DFT results

Al6NiCu3 in Amm2, no. 38; OFR2 (remark: doubtful: the cell and its end members may not have kept one structure); energy of mixing from Ni2Al3 and Cu2Al3 in the I4/mmm structure 14.79 meV/atom